Computed values

At the r2SCAN + SOC + Boltzmann transport with a constant mean free path level, cubic Ru3Sn7 (Im-3m) (DFT-r2SCAN optimised crystal structure) (remark: the same calculation in r2SCAN missed its lab check) shows an initial slope dρ_H/dB of the ordinary Hall resistivity at 295 K (negative if electron-like) of 10.9 ×10⁻¹⁰ m³/C.